DFT-r2SCAN run on orthorhombic Mo1 Ta5 (space group Cmmm), at 4 GPa finished: atomic volume = 17 Å^3/atom
DFT-HSE06 run on orthorhombic Ge1 Ta1 V1 (space group Imma), -1.6% uniaxial strain along [100] finished: DOS near E_F (about ±0.2 eV) = 0.402 states/eV per atom, elastic strain energy = 3.869 meV atom⁻¹, uniaxial stress (+ tensile, − compressive) = -5.053 GPa
DFT-HSE06 run on orthorhombic F6 Na2 Th1 (space group Immm) finished: computed E_gap = 8.8 eV
PET-MAD-S 1.6 (machine-learned potential) run on ScHf3C2Te2 (space group P-3m1), P-3m1 order with 0% unlike pairs finished: ΔE_f = -1.0 eV atom⁻¹